First-principles data

crystal  space group  system  theory  remark  result
Ti  P63/mmc  Mo on Ti's site at the top of the slip by 1/3[-12-10] on (10-10)  DFT-r2SCAN  this method probably overstates the magnetism  magnetic moment of Mo (on the site nearest the fault plane) 0.13 μB; magnetic moment of Mo (far from the fault) 0.01 μB
W  Im-3m, No. 229  solute Mo on the (110) surface, substitutional Mo on a top-layer W site at the step foot of unreconstructed vicinal (5 4 -1), 11.6 Å wide terraces, one Mo every 8.2 Å along the [1-11] step direction  DFT-PBEsol  -  magnetic moment of Mo 0.0 μB
Ir  Fm-3m, No. 225  solute Mo on the (111) surface, Mo adsorbed against a close-packed step (type B, triangular microfacet), adatom spacing 8.1 Å along the step, unreconstructed vicinal (332) with 12.5 Å terraces  DFT-PBEsol  -  magnetic moment of Mo 0.0 μB
NbSi2  P6222  Mo migration by the interstitial mechanism  DFT-r2SCAN  -  magnetic moment of Mo (at the transition state) 0 μB; relaxation volume (at the transition state) 22.9 Å³; shortest Mo-Si distance (at the transition state) 2.30 Å; shortest Mo-Nb distance (at the transition state) 2.52 Å